Simulation summary

## the reaction RuO3* → RuO2* + O* on Ru(0001) precovered with 15.7 Si per nm², 1.02 nm² cell
harmonic transition-state theory on optB88-vdW//rev-vdW-DF2 results
remark: the same calculation in rev-vdW-DF2 missed its lab check on clean surfaces' barriers; the barrier may be far too high, as the path may not begin at the reactant's lowest pose; the layer is metastable; only an estimate, as no saddle converged
300 °C reverse rate constant per site at unit coverages, log10(k/s⁻¹): 0.1
log10 of the reaction probability per gas-surface collision at 300 °C: 0.0

## SiH2I2* dissociation to SiH2I* + I* on Ni-terminated δ-Ni2Si(100) (cell axes ordered b < a < c)
harmonic transition-state theory on rev-vdW-DF2 results
remark: this method missed its lab check on barriers; a pose with a barely broken bond is lower; it probably has a faster way to split
300 °C reverse rate constant per site at unit coverages, log10(k/s⁻¹): 1.1

## decomposition of SiCl4* to SiCl3* + Cl* over silicon-terminated tetragonal MoSi2(112) with preadsorbed oxygen (12.1 atoms/nm²), 1.24 nm² cell
harmonic transition-state theory on RPBE//rev-vdW-DF2 results
remark: the surface itself rearranges; the layer rearranges into a lower form than its reference; the layer has a lower arrangement that the search missed; may include a further rebuilding of the surface
300 °C reverse rate constant per site at unit coverages, log10(k/s⁻¹): 1.2

## SiBrI2(ads) → SiI2(ads) + Br(ads) on Si-terminated tetragonal WSi2(112)
harmonic transition-state theory on r2SCAN+rVV10//rev-vdW-DF2 results
remark: the same calculation in rev-vdW-DF2 missed its lab check on barriers; a pose with a barely broken bond is lower; the saddle has no imaginary mode on a rigid slab
300 °C reverse rate constant per site at unit coverages, log10(k/s⁻¹): 6.0